First-principles data

Within PET-OMat-S (machine-learned potential), cubic Cd3 Na2 Se4 (P-43m) is found to have a bulk modulus of 32 GPa. Within EAM (force field), tetragonal Fe1 Pd6 Pt1 (P4/mmm) is found to have a bulk modulus of 201 GPa. monoclinic Ge2 O8 Pb1 Si1 (P2) was studied in DFT-PBE, where its bulk modulus equals 182 GPa. Within DFT-PBE, ScS (Fm-3m) (on the lattice of LaS) is found to have a bulk modulus of 9 GPa. orthorhombic O1 Te1 V1 (Pmn2₁) was studied in PET-OMat-S (machine-learned potential) (remark: doubtful: it relaxed to a cell whose proportions differ from the given one's by over 8%), where its bulk modulus equals 28 GPa. Within MACE-MPA-0 (machine-learned potential), orthorhombic B4 Fe7 Mn1 (Cmm2) is found to have a bulk modulus of 210 GPa. Within DFT-PBEsol, Cu (copper) is found to have a bulk modulus of 166 GPa. In experiments on it, the bulk modulus is 137.8 GPa. Within PET-OMat-S (machine-learned potential), hexagonal Ga1 N2 Y1 (P-6m2) is found to have a bulk modulus of 127 GPa. Ba2RuTaO6 (P4/mmm) was studied in SevenNet-l3i5 (machine-learned potential), where its bulk modulus equals 161 GPa. Within PET-OMat-S (machine-learned potential), orthorhombic Co1 Fe2 Pt1 (Pmm2) is found to have a bulk modulus of 138 GPa. Within SevenNet-l3i5 (machine-learned potential), MnCoPd3Pt3 (Pmm2) is found to have a bulk modulus of 190 GPa. cubic Pd3 Sc1 (Pm-3m) (constrained to the ScAl₃ lattice) was studied in DFT-PBEsol, where its bulk modulus equals 101 GPa. tetragonal Al1 Ru1 Ta1 Ti1 (P4mm) was studied in PET-OMat-S (machine-learned potential), where its bulk modulus equals 155 GPa. Within DFT-PBEsol, Y2ScInN4 (P2/m) is found to have a bulk modulus of 180 GPa. Within DFT-PBEsol, trigonal C4 Si3 Sn1 (P3m1) is found to have a bulk modulus of 193 GPa. Within GFN1-xTB (tight binding), NaCl-type aluminium phosphide is found to have a bulk modulus of 88 GPa. In experiments on AlP (F-43m), the bulk modulus is 95 GPa. half-Heusler yttrium palladium bismuthide (F-43m) was studied in DFT (LDA), where its bulk modulus equals 94 GPa. Mg2Cd2SSeTe2 (Pmm2) was studied in PET-OMat-S (machine-learned potential), where its bulk modulus equals 40 GPa. Within DFT (LDA), SnGeSeTe (R3m) is found to have a bulk modulus of 46 GPa. orthorhombic ZrGeO₄ (zirconium orthogermanate) (P2₁2₁2) was studied in rigid-ion Morse (force field), where its bulk modulus equals 258 GPa. Experiment gives ZrGeO4 (I41/a) a bulk modulus of 238 GPa. GaAl2N2Sb (P21) was studied in PET-OMat-S (machine-learned potential), where its bulk modulus equals 113 GPa. cubic PbHfO₃ (lead hafnium oxide) (Pm-3m) (constrained to the PbTiO₃ lattice) was studied in PW91, where its bulk modulus equals 303 GPa. Experiment gives unstrained PbHfO3 (orthorhombic perovskite, Pbam) a bulk modulus of 142 GPa. Within DFT-PBE, Li6CdCl8 (Fm-3m) is found to have a bulk modulus of 28 GPa. Within PET-OMat-S (machine-learned potential), monoclinic B4 Co1 Fe2 Ni1 (Pm) is found to have a bulk modulus of 267 GPa.